With r2SCAN, we obtain for a Ga atom (bonded to 4 O; 3.30 Å from the defect) at interstitial H (charge -1; as H on metal; nearest metals Zn at 1.8 Å, In at 1.8 Å, In at 2.6 Å, In at 3.2 Å and Ga at 3.3 Å) in InGaZnO$_{4}$ in the amorphous state (remark: such values missed their lab check; a learned potential made the glass; usually not the lowest form at this charge; includes a lasting rearrangement of the glass) a quadrupole coupling C_Q of ⁷¹Ga of 22.0 MHz and a field-gradient asymmetry η of 0.49.